Task: estimate the HISS result for a (0 0 1)-oriented orthorhombic LiRuO3 surface in Pnma (t_film = 10.0 Å) (remark: doubtful).
Answer: theoretical band gap 1.00 eV

Q: What does SevenNet-0 (machine-learned potential) give for Na incorporated on the Ca sublattice (NaCa) in brownmillerite dicalcium aluminate (site fraction 1/8)?
A: The substitution energy is 3.42 eV.

Q: What does DFT (r2SCAN) give for I incorporated on the S sublattice (IS) (next to 3 Zr) in trigonal HfZrSSe3 in P3m1 (site fraction 1/6) (remark: doubtful: the moment doesn't fit the electron count, so bands are partly filled on this k-mesh)?
A: The net spin moment of the cell is 0.595 μB and the largest spin moment on one atom is 0.099 μB.

Q: What does DFT (PBEsol) give for Pd incorporated on the Ru sublattice (PdRu) in tetragonal RuAl5 in I4/mcm (site fraction 1/8)?
A: The substitution energy is -0.35 eV.

Q: What does DFT (PBEsol) give for a (1 1 0)-oriented tetragonal Ti4AgAl5 surface in P4/mmm (t_film = 8.0 Å)?
A: The surface energy is 1.71 J/m2.

Q: What does SCAN+rVV10 give for monoclinic Al2InGaSe2S2 in Cm?
A: The volume is 24.3 Å³/atom.

Q: What does DFT (PBEsol) give for a (11-20)-oriented trigonal LaRuSbO6 surface in P312 (t_film = 5.3 Å) (remark: doubtful)?
A: The surface energy is 0.88 J/m2.

Q: What does rVV10 give for a neutral Hf vacancy (site 2 of 4) in Hf4ZrSe8Te2 in P3m1 (45-atom cell, from the pure elements)?
A: The formation energy is 4.22 eV.

Task: estimate the DFT (PBEsol) result for a (11-20)-oriented trigonal RuAgCu2 surface in P3m1 (t_film = 8.0 Å).
Answer: density of states within about 0.2 eV of the Fermi level 0.778 states/eV per atom and spin polarisation near the Fermi level 4.07 %

Q: What does hybrid DFT (HSE06) give for a sheet of Tl5InS4 in C2/m (1 layer)?
A: The ionization potential is 4.70 eV.

Task: estimate the DFT (r2SCAN) result for Ba incorporated on the Rb sublattice (BaRb) (site 2 of 2) in orthorhombic Rb2PdF2Cl2 in Pmm2 (site fraction 1/8).
Answer: net spin moment of the cell 1 μB and largest spin moment on one atom 0.180 μB

Q: What does optB86b-vdW give for a thin film exposing the (11-20) face of CdInPSe (~8 Å thick, indexed on the ordered crystal's axes, outermost P replaced by As)?
A: The electron affinity is 4.21 eV.